First-principles data

According to DD-RSH-CAM, CsHF (C2/m, no. 12) has a calculated band gap of 11.00 eV.
According to LDA, Al2AuZr (P4/mmm, no. 123) has a formation energy of -0.64 eV per atom.